First-principles data

Crystal & System & Functional & Remark & Result \\
\hline
interstitial hydrogen in an amorphous Al$_2$O$_3$ stack between TiN(001) electrodes, enriched by 5.2 O per nm² & 4.4 Å from the electrode's outer plane at interface 1, in the amorphous Al2O3, 8.6×10¹³ per cm² & LAK & one site in one model; includes another atom's leaving its site & defect-to-electrode electron transfer (Bader charge analysis) 0.50; Bader charge on H 0.60 e \\
Al_Zr in the TiN(001)/a-ZrO$_2$/TiN(001) stack with 5.2 excess O per nm² & 2.5 Å from the electrode's outer plane at interface 1, at a site bonded to 1 N + 6 O, 8.6×10¹³ per cm² & hybrid DFT (HSE06) & one site in one model & defect-to-electrode electron transfer (Bader charge analysis) -0.39; Bader charge on Al 2.57 e \\
Cl substituting for O in amorphous HfO$_2$ sandwiched between Ru(0001) electrodes & 8.6 Å from the electrode's outer plane at interface 1, in the amorphous HfO2, at a site bonded to 3 Hf, 10.5×10¹³ per cm² & DFT (r2SCAN) & one site in one model & defect-to-electrode electron transfer (Bader charge analysis) 0.38; Bader charge on Cl -0.73 e; minimum bond length at the Cl atom (Cl–Hf bond) 2.600 Å \\